{"compound": "initially bare Si(111), with adatoms and rest atoms (2×2), after adsorbing 3.9 F per nm²", "system": "removal of one surface atom as SiF4(g), 1.53 nm² cell", "method": "rev-vdW-DF2//r²SCAN+rVV10", "remark": "not checked against measurements; an upper bound", "removal energy (at the easiest site found, with any ligands taken from the surface) [eV]": 3.64}
{"compound": "clean GaAs(110) surface after uptake of 3.0 Cl atoms/nm²", "system": "removal of one surface atom as GaCl(g), 1.35 nm² supercell", "method": "rev-vdW-DF2//r²SCAN+rVV10", "remark": "not checked against measurements; a rebuilt layer, which a real surface needn't reach; an upper bound", "removal energy (at the easiest site found, with any ligands taken from the surface) [eV]": 2.01}
{"compound": "clean p(2×2)-reconstructed Ge(100) surface with asymmetric (buckled) dimers after uptake of 3.1 I atoms/nm²", "system": "removal of one surface atom as GeI2(g), 1.28 nm² supercell", "method": "RPBE//r²SCAN+rVV10", "remark": "not checked against measurements; an upper bound", "removal energy (at the easiest site found, with any ligands taken from the surface) [eV]": 2.28}
{"compound": "SrO-terminated (001) face of tetragonal SrTiO3, bare to begin with, after each of 2.5 O per nm² is replaced by 2 F", "system": "removal of one surface atom as TiF4(g), 1.21 nm² supercell", "method": "r²SCAN+rVV10", "remark": "not checked against measurements; an upper bound", "removal energy (at the easiest site found, with any ligands taken from the surface) [eV]": 9.04}
{"compound": "4H-SiC(000-1) with a full H monolayer on the surface C atoms, after 12.2 nm⁻² of the H have been replaced by F", "system": "removal of one surface atom as CF4(g), 0.98 nm² supercell", "method": "r²SCAN+rVV10", "remark": "not checked against measurements; a rebuilt layer, which a real surface needn't reach; an upper bound; on the hexagonally stacked one of this polytype's two terraces", "removal energy (at the easiest site found, with any ligands taken from the surface) [eV]": 13.96}
{"compound": "AlN(0001), with three F for every four top Al atoms, after replacing 2.0 N per nm² by 3 F each", "system": "removal of one surface atom as AlF3(g), 1.00 nm² cell", "method": "rev-vdW-DF2//r²SCAN+rVV10", "remark": "not checked against measurements; a rebuilt layer, which a real surface needn't reach; an upper bound; the polar slab has an unscreened field", "removal energy (at the easiest site found, with any ligands taken from the surface) [eV]": 3.33}
{"compound": "initially unpassivated palladium (100) surface with chlorine adsorbed to an areal density of 3.3 atoms/nm²", "system": "removal of one surface atom as PdCl2(g), 1.21 nm² supercell", "method": "rev-vdW-DF2//r²SCAN+rVV10", "remark": "not checked against measurements; an upper bound; its electronic state is in doubt; r2SCAN+rVV10's magnetism here may be an artefact", "removal energy (at the easiest site found, with any ligands taken from the surface) [eV]": 5.68}
{"compound": "rearranged form of hydroxylated hexagonal La2O3(0001), with OH, after adsorbing 3.3 HF per nm²", "system": "removal of one surface atom as LaF3(g), 1.20 nm² cell", "method": "HSE06//r²SCAN+rVV10", "remark": "not checked against measurements; a rebuilt layer, which a real surface needn't reach; an upper bound", "removal energy (at the easiest site found, with any ligands taken from the surface) [eV]": 4.64}
{"compound": "initially clean α-Al2O3(1-102) surface after adsorption of 8.2 HF molecules per nm²", "system": "removal of one surface atom as H2O(g), 1.22 nm² supercell", "method": "RPBE//r²SCAN+rVV10", "remark": "not checked against measurements; an upper bound", "removal energy (at the easiest site found, with any ligands taken from the surface) [eV]": 1.77}
{"compound": "initially bare Mo(211), after adsorbing 12.4 Br per nm²", "system": "removal of one surface atom as MoBr3(g), 0.97 nm² cell", "method": "r²SCAN+rVV10", "remark": "not checked against measurements; a rebuilt layer, which a real surface needn't reach; an upper bound; r2SCAN+rVV10's magnetism here may be an artefact", "removal energy (at the easiest site found, with any ligands taken from the surface) [eV]": 1.36}
{"compound": "reconstructed SiO2 (α-cristobalite) (101) with NH2, after adsorbing 2.5 HCl per nm²", "system": "removal of one surface atom as H2O(g), 1.63 nm² supercell", "method": "RPBE//r²SCAN+rVV10", "remark": "not checked against measurements; an upper bound; the surface is metastable, as it has a lower form", "removal energy (at the easiest site found, with any ligands taken from the surface) [eV]": 2.33}
{"compound": "initially unpassivated rhodium (111) surface with sulfur adsorbed to an areal density of 4.0 atoms/nm²", "system": "removal of one surface atom as Rh(g), 0.75 nm² supercell", "method": "rev-vdW-DF2//r²SCAN+rVV10", "remark": "not checked against measurements; an upper bound; r2SCAN+rVV10's magnetism here may be an artefact", "removal energy (at the easiest site found, with any ligands taken from the surface) [eV]": 7.70}
{"compound": "initially bare Si0.5Ge0.5(100)-p(2×2) with buckled dimers after adsorption of 19.6 O per nm²", "system": "removal of one surface atom as Si(g), 1.23 nm² supercell", "method": "RPBE//r²SCAN+rVV10", "remark": "not checked against measurements; a rebuilt layer, which a real surface needn't reach; an upper bound; one random arrangement of the alloy", "removal energy (at the easiest site found, with any ligands taken from the surface) [eV]": 7.33}
{"compound": "cubic TaN(100) from a bare start, with 10.4 N per nm² substituted, each by 2 O", "system": "removal of one surface atom as NO(g), 0.77 nm² supercell", "method": "r²SCAN+rVV10", "remark": "not checked against measurements; a rebuilt layer, which a real surface needn't reach; an upper bound; r2SCAN+rVV10's magnetism here may be an artefact; the slab may be too thin; the starting surface has a lower form", "removal energy (at the easiest site found, with any ligands taken from the surface) [eV]": 9.29}
{"compound": "initially unpassivated niobium (110) surface with fluorine adsorbed to an areal density of 13.0 atoms/nm²", "system": "removal of one surface atom as Nb(g), 0.92 nm² supercell", "method": "r²SCAN+rVV10", "remark": "not checked against measurements; an upper bound", "removal energy (at the easiest site found, with any ligands taken from the surface) [eV]": 8.90}
{"compound": "reconstructed fluorinated rutile TiO2(110) surface bearing both bridging and terminal F, with 5.2 HF adsorbed per nm²", "system": "removal of one surface atom as TiF4(g), 1.15 nm² supercell", "method": "rev-vdW-DF2//r²SCAN+rVV10", "remark": "not checked against measurements; a rebuilt layer, which a real surface needn't reach; an upper bound; sensitive to the slab's thickness", "removal energy (at the easiest site found, with any ligands taken from the surface) [eV]": 0.97}
{"compound": "reorganized form of the bare monoclinic ZrO2 (001) facet after HF adsorption to a coverage of 2.8 nm⁻²", "system": "removal of one surface atom as H2O(g), 1.07 nm² supercell", "method": "r²SCAN+rVV10", "remark": "not checked against measurements; a rebuilt layer, which a real surface needn't reach; an upper bound", "removal energy (at the easiest site found, with any ligands taken from the surface) [eV]": 2.10}
{"compound": "GaN(0001) after 5.7 HF per nm² adsorb on a surface having three Ga–NH2 and one Ga–NH3 per four top-layer Ga atoms", "system": "removal of one surface atom as GaF3(g), 1.05 nm² supercell", "method": "r²SCAN+rVV10", "remark": "not checked against measurements; an upper bound; the polar slab has an unscreened field", "removal energy (at the easiest site found, with any ligands taken from the surface) [eV]": 5.30}
{"compound": "diamond(111), with one H on each top C atom, after replacing 1.1 H per nm² by Cl", "system": "removal of one surface atom as CCl(g), 0.88 nm² supercell", "method": "rev-vdW-DF2//r²SCAN+rVV10", "remark": "not checked against measurements; an upper bound", "removal energy (at the easiest site found, with any ligands taken from the surface) [eV]": 9.94}
{"compound": "initially unpassivated tungsten (110) surface with bromine adsorbed to an areal density of 14.2 atoms/nm²", "system": "removal of one surface atom as WBr5(g), 0.85 nm² supercell", "method": "rev-vdW-DF2//r²SCAN+rVV10", "remark": "not checked against measurements; a rebuilt layer, which a real surface needn't reach; an upper bound", "removal energy (at the easiest site found, with any ligands taken from the surface) [eV]": -0.02}
{"compound": "initially unpassivated iridium (100) surface with fluorine adsorbed to an areal density of 10.2 atoms/nm²", "system": "removal of one surface atom as IrF4(g), 1.18 nm² supercell", "method": "r²SCAN+rVV10", "remark": "not checked against measurements; an upper bound", "removal energy (at the easiest site found, with any ligands taken from the surface) [eV]": 4.87}
{"compound": "initially bare bixbyite Y2O3(111) surface at an adsorbed HCl coverage of 9.3 nm⁻²", "system": "removal of one surface atom as YCl3(g), 1.94 nm² supercell", "method": "rev-vdW-DF2//r²SCAN+rVV10", "remark": "not checked against measurements; a rebuilt layer, which a real surface needn't reach; an upper bound", "removal energy (at the easiest site found, with any ligands taken from the surface) [eV]": 2.88}
{"compound": "initially bare WO3(001) (monoclinic phase) + 5.5 HCl/nm² adsorbed", "system": "removal of one surface atom as H2O(g), 1.08 nm² supercell", "method": "HSE06//r²SCAN+rVV10", "remark": "not checked against measurements; an upper bound", "removal energy (at the easiest site found, with any ligands taken from the surface) [eV]": 0.81}
{"compound": "a-Si2N2O with NH2, OH and NH at 1.7, 3.4 and 3.4 per nm² respectively, after adsorption of 6.8 HF per nm²", "system": "removal of one surface atom as SiF4(g), 1.18 nm² supercell", "method": "r²SCAN+rVV10", "remark": "not checked against measurements; a rebuilt layer, which a real surface needn't reach; an upper bound; one patch of a glass that a learned potential made; the starting surface has a lower form", "removal energy (at the easiest site found, with any ligands taken from the surface) [eV]": 2.15}